## tetragonal Ta2Co (space group I4/mcm, #140), -3% biaxial strain in the (001) plane, other dimensions held
r²SCAN+SOC results
density of states within about 0.2 eV of the Fermi energy: 0.750 states/eV per atom
E_strained − E_unstrained: 52.25 meV per atom
⟨σ∥⟩ (tension positive): -19.49 GPa

## HfIr2Zn (space group Fm-3m)
PBEsol results
density of states within about 0.2 eV of the Fermi energy: 0.110 states/eV per atom
direction-averaged Drude plasma frequency: 2.493 eV
ρ × λ (directional average): 56.58 10⁻¹⁶ Ω m²

## tetragonal VRh2Ni (space group P4/mmm, #123)
PBEsol results
density of states within about 0.2 eV of the Fermi energy: 0.972 states/eV per atom
avg. Fermi velocity vF: 2.657 10⁵ m/s
arithmetic mean of the Voigt and Reuss shear moduli: 136.6 GPa
Young's modulus (Voigt–Reuss–Hill average): 350.7 GPa
C11: 402.6 GPa
C12: 204.4 GPa

## In5N3Sb2 (space group R-3m), on the lattice of In5N3As2
PBEsol results
density of states within about 0.2 eV of the Fermi energy: 0.277 states/eV per atom

## Ca2AgSn (space group P4/mmm)
rev-vdW-DF2 results
density of states within about 0.2 eV of the Fermi energy: 0.438 states/eV per atom

## Li2IrGa (space group F-43m)
HISS results
density of states within about 0.2 eV of the Fermi energy: 0.237 states/eV per atom
avg. Fermi velocity vF: 10.23 10⁵ m/s

## hexagonal Hf4N2AsSb (space group P-6m2, #187)
r²SCAN results
density of states within about 0.2 eV of the Fermi energy: 0.295 states/eV per atom

## cubic Mg3Ga (space group Pm-3m, #221)
MS1 results
density of states within about 0.2 eV of the Fermi energy: 0.381 states/eV per atom
avg. Fermi velocity vF: 10.78 10⁵ m/s
direction-averaged Drude plasma frequency: 8.130 eV
ρ × λ (directional average): 8.733 10⁻¹⁶ Ω m²

## IrNiSn4 (space group R-3m)
HSE12s results
density of states within about 0.2 eV of the Fermi energy: 0.306 states/eV per atom

## rhombohedral V5Mo2 (space group R-3m, #166)
PBEsol results
remark: doubtful
density of states within about 0.2 eV of the Fermi energy: 1.216 states/eV per atom

## cubic vanadium (space group Im-3m, #229), -0.75% uniaxial strain along [111]
LDA results
remark: doubtful: the average over energy may be far from the value at the Fermi level itself, and can even change the other way
density of states within about 0.2 eV of the Fermi energy: 1.797 states/eV per atom

## rhombohedral nickel trifluoride (space group R-3c, #167), on the lattice of PdF3
r²SCAN results
density of states within about 0.2 eV of the Fermi energy: 0.168 states/eV per atom
maximum atom-resolved spin moment: 1.046 μB

## tetragonal ordered Hf0.5Ti0.5Ru (space group P4/mmm, #123)
PBEsol+SOC results
density of states within about 0.2 eV of the Fermi energy: 0.250 states/eV per atom

## tetragonal HfAu5Al (space group P4/mmm, #123)
HSE06 results
density of states within about 0.2 eV of the Fermi energy: 0.399 states/eV per atom

## hexagonal BaCuSn (space group P-6m2, #187)
MVS results
density of states within about 0.2 eV of the Fermi energy: 0.599 states/eV per atom
avg. Fermi velocity vF: 4.953 10⁵ m/s

## YPd2Al (space group P63/mmc), at 9 GPa
SCAN results
density of states within about 0.2 eV of the Fermi energy: 0.531 states/eV per atom